First-principles data

MoNbTe4, atomically thin sheet; DFT (PBE); mean nearest-neighbour (NN) spacing: 2.782 Å; geometric thickness (center to center of the outermost atoms): 4.266 Å; unit-cell edge length a: 3.357 Å; b-axis lattice constant: 6.575 Å; mean Nb-site bond distance (CN = 8): 2.869 Å